Co$_2$NiRuSi$_8$ (space group P4/mmm) by DFT-PBEsol (remark: doubtful: it includes the strain energy of another functional's geometry) → mixing energy relative to Ni$_3$RuSi$_8$ and Co$_3$RuSi$_8$ in the Pm-3m structure -6.982 meV per atom